Computed values

compound  system  functional  remark  NQCC C_Q for ¹⁷O [MHz]
amorphous InGaZnO4 (a-InGaZnO4)  O atom (bonded to 2 In and 2 Zn; 3.82 Å from the defect) at an O vacancy holding one H (charge -1; as H on metal; the missing O was bonded to 1 In, 1 Ga and 2 Zn; nearest metals Ga at 2.0 Å, In at 2.1 Å, Zn at 2.3 Å, Zn at 2.4 Å and In at 3.6 Å)  LAK on r2SCAN geometries  such values missed their lab check; a learned potential made the glass; it may ionize in a larger cell; metals trap two of the electrons, and in HSE06 such forms are almost never as stable as charge +1  1.98